DFT results

Calculations on C₆H₁₀N₂O₄ [Ibam] (at 4 gigapascals) with DD-r2SCANH yield a calculated minimum direct band gap of 3.445 eV. Calculations on AuAgIr₄Y₆ [I4/mmm] with LDA yield an average DOS within approximately ±0.4 eV of the Fermi level of 0.576 states/eV per atom. Calculations on CoIr₂Mo [Cmcm] (under biaxial strain of +1.5% in the (001) plane) with r2SCAN yield a first-shell Co bond distance (max.) of 2.747 Å and a relative change in the (001) interplanar spacing of -1.038 %. Calculations on MnCo2Zn3 [Cmmm] with PBEsol yield a lattice parameter a of 3.617 Å, a b of 10.84 Å, a length of lattice vector c of 3.667 Å, a density of 8.519 g/cc, a nearest-neighbor distance averaged over all atoms of 2.544 Å and a minimum distance from Co to its nearest neighbors of 2.554 Å. With SG4, we obtain for Ni₅IrWTa [Amm2] an average DOS within approximately ±0.2 eV of the Fermi level of 0.691 states/eV per atom. With AM05, we obtain for delafossite GaCuO₂ ([112̄0] axis strained by +1.5%, remaining dimensions unchanged) (remark: doubtful) a mh* (harmonic average over directions) of 1.114 m_0. Calculations on MgZn4SSe4 [R3m] (+0.75% biaxial strain in the (10-10) plane) with PBEsol yield an average volume per atom of 22.6 Å3/atom. Calculations on Cu3BrI2 [Imm2] with r2SCAN yield a calculated minimum direct band gap of 1.377 eV. Calculations on GaZnV [P6₃/mmc] (at 3 gigapascals) with r2SCAN yield a net magnetization of 0.51 μ_B/atom. Calculations on Mg2SbAs3 [Cmc21] (at 1.5 GPa) with M08-HX yield a calculated VBM–CBM gap of 3.12 eV. Calculations on TiMnIrRu [P42/mmc] with r2SCAN+rVV10 yield a net magnetization of 1.01 μ_B/atom. With r2SCAN, we obtain for Fe₂La₃O₇ [I4/mmm] an average DOS within approximately ±0.4 eV of the Fermi level of 0.298 states/eV per atom, a degree of spin polarisation around EF of -70.65 % and a largest single-site spin moment (m_max) of 3.634 Bohr magnetons. With HSE06, we obtain for MnBaO₃ [P3̄m1] (remark: not the ground state; doubtful: it includes the strain energy of another functional's geometry) a heat of formation of -2.22 eV per atom. With EAM (force field), we obtain for Au₆PtAg [I4/mmm] a shear modulus (VRH average) of 30.90 GPa, an E_Hill of 87.30 GPa, an elastic stiffness coefficient c11 of 187.4 GPa, an elastic stiffness coefficient c12 of 153.1 GPa, an elastic stiffness coefficient c13 of 157.1 GPa and an elastic stiffness coefficient c33 of 192.3 GPa. Calculations on Au₄PdY [Cmcm] with SevenNet-0 (machine-learned potential) (remark: doubtful: it relaxed to a cell whose proportions differ from the given one's by over 8%) yield an average volume per atom of 19.3 Å3/atom. Calculations on Zr8Fe2InGa5 [I4/mmm] with PET-OMat-S (machine-learned potential) (remark: doubtful: it relaxed to a cell whose proportions differ from the given one's by over 8%) yield a heat of formation of -0.38 eV per atom. Calculations on SiGe₂C [P3m1] with HSE06 yield a calculated VBM–CBM gap of 0.00 eV. With r2SCAN, we obtain for SnAg₄Sc₅ [P4/mmm] a density of 6.284 g/cc, a nearest-neighbor distance averaged over all atoms of 2.966 Å, a lattice parameter a of 3.445 Å, a length of lattice vector c of 17.26 Å and a mean bond length between the Sn site and its 8 nearest neighbours of 3.089 Å. Calculations on AgTi4 [R-3m] with HSE06 yield a calculated VBM–CBM gap of 0.00 eV. Calculations on Ga₅CoY [P4/mmm] (under biaxial strain of +1.5% in the (001) plane) with r2SCAN yield a relative change in the (001) interplanar spacing of -0.870 %. With r2SCAN+D3(BJ), we obtain for Sb₂Se₃ [P3̄m1] a heat of formation of -0.27 eV per atom. In the lab, Sb2Se3 (orthorhombic, Pnma) shows a formation enthalpy of -127.6 kJ/mol (298 K). With PBEsol, we obtain for InB₂NSb₂ [P3m1] an average volume per atom of 17.4 Å3/atom. Calculations on HfBa₂S₄ [Pbam] with PET-OMAD-S (machine-learned potential) yield a bulk modulus of 51 GPa. Calculations on LiAg₈ [P3̄m1] with SG4 yield a heat of formation of -0.03 eV per atom.